Computed values

anti-B-sesquioxide-type magnesium nitride (C2/m), bands: hse06, direction: fastest, kelvin: 600, field: 100, length: 50 by ensemble Monte Carlo (on r2SCAN's valleys corrected by HSE06) → mean velocity of electrons over their first 50 nm at 100 kV/cm and 600 K 0.98 10⁷ cm/s, electron mobility along the field by Monte Carlo at 600 K 120 cm²/(V s)